Computed values

At the RPBE-D3//r2SCAN+rVV10 level, CO adsorbed on the clean MgO(100) surface (coverage 0.71 per nm², intact) shows an adsorption energy, negative when adsorption is favourable of -0.24 eV.
At the r2SCAN+rVV10 level, atomic S on Cl/Si(100)-(2×1) with a single Cl bonded to every dimer atom (coverage 0.85 per nm²) (remark: not checked against measurements; a bond of the surface opens) shows an adsorption energy, negative when adsorption is favourable of -4.21 eV.
At the r2SCAN+rVV10 level, AsH3 adsorbed on bare CoSi2(111), ending in a Si-Co-Si trilayer (coverage 0.91 per nm², intact) (remark: not checked against measurements) shows an adsorption energy, negative when adsorption is favourable of -1.28 eV.
At the r2SCAN+rVV10//rev-vdW-DF2 level, Al(C2H5)3 adsorbed on Al-terminated θ-CuAl2(001) precovered with 1.1 acac per nm² (1.83 nm² cell, acac: acetylacetonate) (remark: the same calculation in rev-vdW-DF2 missed its lab check on clean surfaces; the surface itself rearranges; it may split as it lands) shows a surface binding energy of the adsorbate, E$_b$ (negative if bound) of -1.58 eV.
According to rev-vdW-DF2//r2SCAN+rVV10, Mo(NtBu)2(NMe2)2 adsorbed on α-cristobalite SiO2(101) with 2.4 OSiMe3 and 2.4 OH per nm² (coverage 0.61 per nm², intact) (remark: not checked against measurements; one of several forms of this termination) has an adsorption energy, negative when adsorption is favourable of -0.72 eV.
At the r2SCAN+rVV10//rev-vdW-DF2 level, NHNH(ads) on F-precovered Ru(0001) with an F areal density of 9.8 × 10^14 cm⁻² (1.02 nm² cell) (remark: the same calculation in rev-vdW-DF2 missed its lab check on clean surfaces) shows a surface binding energy of the adsorbate, E$_b$ (negative if bound) of -2.67 eV and a ΔE$_{ads}$ relative to the clean surface (positive = weaker adsorption) of 0.20 eV.
According to rev-vdW-DF2, 3-hexyne adsorbed on TiN(111), with a full layer of NH in the places of the next N (coverage 0.68 per nm², intact) (remark: not checked against measurements; an idealized termination) has an adsorption energy, negative when adsorption is favourable of -0.50 eV.
At the rev-vdW-DF2//r2SCAN+rVV10 level, Hf(NMe2)4 adsorbed on β-Si3N4(0001) with 6.0 OH and 6.0 NH per nm² (coverage 0.67 per nm², intact) (remark: not checked against measurements; the surface is metastable, as it has a lower form; at best metastable, as a reacted form is lower in r2SCAN+rVV10) shows an adsorption energy, negative when adsorption is favourable of -0.86 eV.
According to rev-vdW-DF2, CH$_4$ on the 0.5 ML threefold-O (2×1) precovered Mo(110) surface (coverage 0.89 per nm², intact) (remark: not checked against measurements) has an adsorption energy, negative when adsorption is favourable of -0.16 eV.
At the RPBE-D3//r2SCAN+rVV10 level, adsorption structure of Mo(CO)6 on bare, non-hydroxylated m-WO3(001) (coverage 0.92 per nm², intact) (remark: not checked against measurements) shows an adsorption energy, negative when adsorption is favourable of -0.63 eV.
At the RPA+rSE@PBEsol//r2SCAN+rVV10 level, EtOH adsorbed on bare monoclinic HfO2(-111) (coverage 0.76 per nm², intact) (remark: not checked against measurements) shows an adsorption energy, negative when adsorption is favourable of -1.58 eV.
At the rev-vdW-DF2//r2SCAN+rVV10 level, atomic Cl adsorbed on GaN(0001), with H on three in four of the top Ga atoms (coverage 0.95 per nm²) (remark: not checked against measurements; a self-trapped state could be lower; the gap nearly closes, so it's sensitive to the cell and method; the slab has an unscreened polarization field; at best metastable, as a reacted form is lower in r2SCAN+rVV10) shows an adsorption energy, negative when adsorption is favourable of -2.05 eV and an adsorption energy relative to ½ Cl$_2$ of -0.64 eV.
At the rev-vdW-DF2 level, Ni(acac)2 adsorbed on bare NiSi(010), in the setting Pnma, whose b is the shortest axis (coverage 0.44 per nm², intact) (remark: not checked against measurements; the thin slab distorts; the surface is metastable, as it has a lower form) shows an adsorption energy, negative when adsorption is favourable of -2.93 eV.
According to optB88-vdW//rev-vdW-DF2, the Al(CH$_3$)Cl$_2$ adsorbate on the Al/Co-terminated CoAl(110) facet (remark: the same calculation in rev-vdW-DF2 missed its lab check; some starts fell apart, so it may be short-lived) has a surface binding energy of the adsorbate, E$_b$ (negative if bound) of -1.77 eV and a formation energy relative to Al(s), CH$_4$(g), HCl(g) and H$_2$(g) of -3.55 eV.
According to ωB97M-V//r2SCAN+rVV10, MoO$_2$Cl$_2$ on fluorinated monoclinic ZrO$_2$($\bar{1}$11) with 18.0 F/nm² (coverage 0.75 per nm², intact) (remark: not checked against measurements; the surface is metastable, as it has a lower form; a bond of the surface opens) has an adsorption energy, negative when adsorption is favourable of -1.01 eV.
At the r2SCAN+rVV10//rev-vdW-DF2 level, H$_2$(ads) on O-precovered Ir(111) with an O areal density of 5.8 × 10^14 cm⁻² (1.03 nm² cell) (remark: the same calculation in rev-vdW-DF2 missed its lab check on clean surfaces; a stray imaginary mode, so a lower structure may lie near; an adsorbed state may be short-lived; only a state on top of the layer, and a chemisorbed one may have been missed) shows a surface binding energy of the adsorbate, E$_b$ (negative if bound) of 0.05 eV.
At the RPBE-D3//r2SCAN+rVV10 level, CF$_3$COOH(ads) on bare α-phase MoO$_3$(010) (coverage 0.77 per nm², intact) (remark: not checked against measurements) shows an adsorption energy, negative when adsorption is favourable of -0.30 eV.
At the r2SCAN+rVV10 level, methanol adsorbed on clean W(110) (coverage 0.88 per nm², intact) (remark: this method missed its lab check) shows an adsorption energy, negative when adsorption is favourable of -1.05 eV.
According to optB88-vdW//rev-vdW-DF2, Si2H6 adsorbed on Rh(111) precovered with 4.0 Cl per nm² (1.01 nm² cell) (remark: the same calculation in rev-vdW-DF2 missed its lab check on clean surfaces; it may split as it lands) has a surface binding energy of the adsorbate, E$_b$ (negative if bound) of -0.74 eV.
According to HSE06-D3//r2SCAN+rVV10, SiMe4 adsorbed on Si0.5Ge0.5(100)-(2×1), with one H on each dimer atom (coverage 0.82 per nm², intact) (remark: not checked against measurements; one random arrangement of the alloy) has an adsorption energy, negative when adsorption is favourable of -0.42 eV.
At the optB88-vdW//rev-vdW-DF2 level, SiBr$_3$Cl surface species on a TaSi$_2$(10$\bar{1}$2) slab with silicon termination (remark: the same calculation in rev-vdW-DF2 missed its lab check) shows a surface binding energy of the adsorbate, E$_b$ (negative if bound) of -0.63 eV and a formation energy referenced to gas-phase HCl, SiH$_4$, HBr and H$_2$ of -3.75 eV.
At the RPBE-D3//r2SCAN+rVV10 level, trimethylsilyl chloride adsorbed on the bare (110) surface of GaAs (coverage 0.74 per nm², intact) (remark: the same calculation in r2SCAN+rVV10 missed its lab check) shows an adsorption energy, negative when adsorption is favourable of -0.47 eV.
According to RPBE//rev-vdW-DF2, Al(EtCp) adsorbed on Al/Ni-terminated NiAl(110) (remark: the same calculation in rev-vdW-DF2 missed its lab check) has a surface binding energy of the adsorbate, E$_b$ (negative if bound) of -1.66 eV and a formation energy referenced to solid Al and gas-phase CH$_4$ and H$_2$ of 7.04 eV.
At the vdW-DF2 level, Al(NEt2)3 adsorbed on bare Cu(111) (coverage 0.67 per nm², intact) (remark: the same calculation in r2SCAN+rVV10 missed its lab check; counts from the monomer, though the vapour can be largely dimers) shows an adsorption energy, negative when adsorption is favourable of -0.70 eV.
At the rev-vdW-DF2//r2SCAN+rVV10 level, Si(OEt)4 adsorbed on bare β-Ga2O3(010) (coverage 0.73 per nm², intact) (remark: not checked against measurements; the surface is metastable, as it has a lower form; a bond of the surface opens) shows an adsorption energy, negative when adsorption is favourable of -3.06 eV.
According to RPBE//rev-vdW-DF2, the Rh(CH$_2$CHCH$_2$)(CO)$_2$ adsorbate on the Al/Rh-terminated RhAl(110) facet (remark: the same calculation in rev-vdW-DF2 missed its lab check) has a surface binding energy of the adsorbate, E$_b$ (negative if bound) of -1.47 eV and a formation energy relative to Rh(s), CH$_4$(g), H$_2$O(g) and H$_2$(g) of 6.25 eV.
According to r2SCAN+rVV10//rev-vdW-DF2, adsorbed cyclo[CH$_2$CH$_2$CH$_2$CH$_2$CHCH] on the Si-terminated tetragonal WSi$_2$(112) surface (remark: the same calculation in rev-vdW-DF2 missed its lab check) has a surface binding energy of the adsorbate, E$_b$ (negative if bound) of -1.56 eV and a ΔE$_f$ [CH$_4$(g)/H$_2$(g) reference] of 4.36 eV.
According to HSE06-D3//r2SCAN+rVV10, CF$_3$(ads) on bare α-phase Al$_2$O$_3$(0001) (coverage 0.73 per nm², intact) (remark: not checked against measurements) has an adsorption energy, negative when adsorption is favourable of -0.34 eV.
According to rev-vdW-DF2, Pt(MeCp)Me3 adsorbed on bare cubic TaN(100), distorted (coverage 0.65 per nm², intact) (remark: the same calculation in r2SCAN+rVV10 missed its lab check; partly dissociated, with a bond stretched by over 18%; the thin slab distorts; the surface is metastable, as it has a lower form) has an adsorption energy, negative when adsorption is favourable of -2.58 eV.
According to rev-vdW-DF2, SiCl3F adsorbed on Co/Si-terminated CoSi(100) (remark: this method missed its lab check) has a surface binding energy of the adsorbate, E$_b$ (negative if bound) of -0.59 eV and a formation energy referenced to gas-phase HF, SiH$_4$, HCl and H$_2$ of -4.23 eV.
At the rev-vdW-DF2 level, MoCl4 adsorbed on Mo/N-terminated β-Mo2N(001) (remark: this method missed its lab check) shows a surface binding energy of the adsorbate, E$_b$ (negative if bound) of -5.88 eV and a formation energy referenced to solid Mo and gas-phase HCl and H$_2$ of -6.34 eV.
At the CCSD(T)-corrected RPA+rSE//r2SCAN+rVV10 level, AlCl3(ads) on diamond(111) with one C–H bond per topmost C atom (coverage 1.14 per nm², intact) (remark: not checked against measurements; counts from the monomer, though the vapour can be largely dimers) shows an adsorption energy, negative when adsorption is favourable of -0.38 eV.